Formula & Symmetry & System & Method & Remark & Lowest plasmon energy (DMFT, best-conducting or mean polarization) [eV] \\
\hline
ZrTiN2 & R-3m & - & r2SCAN+DMFT at 600 K with no U on the anions, paramagnetic & - & 2.93 \\
MgTi2O4 & R3m & - & r2SCAN+DMFT at 600 K with no U on the anions, paramagnetic & - & 1.63 \\
Ti₄O₅ & #85 & double counting: following, bands: r2scan, kelvin: 600, wavelength: 5000 & r2SCAN+DMFT at 600 K with no U on the anions, paramagnetic & - & 3.30 \\
CuFeO₃ & #148 & double counting: fixed, bands: pbesol, kelvin: 600, wavelength: 633 & PBEsol+DMFT at 600 K with no U on the anions and a fixed double counting, paramagnetic & as a metal, which may be false & 6.42 \\
6H-perovskite Ba₃FeRu₂O₉ & - & double counting: following, bands: pbesol, kelvin: 600, wavelength: 633 & PBEsol+DMFT at 600 K with no U on the anions, paramagnetic & - & 1.41 \\